{"formula": "Ga4B2Sb3P3", "sg": "P1", "xc": "DFT-r2SCAN", "remark": "doubtful: the gap is so narrow that the bands may be inverted", "me* [mₑ]": 0.29}
{"formula": "WGeSi", "sg": "I4mm", "case": "neutral Si vacancy, 27-atom cell, from the pure elements", "xc": "PW91", "remark": "doubtful: it includes the strain energy of another functional's geometry", "defect formation energy [eV]": 1.42}
{"formula": "Ge3Si3SeN7", "sg": "R3", "case": "far pair", "xc": "DFT-PBEsol", "pair association energy (negative favors association) [eV]": -0.013}
{"formula": "β-molybdenum diboride", "case": "(11-20)-oriented surface, 6.0 Å film", "xc": "DFT-r2SCAN", "vacuum work function [eV]": 4.81}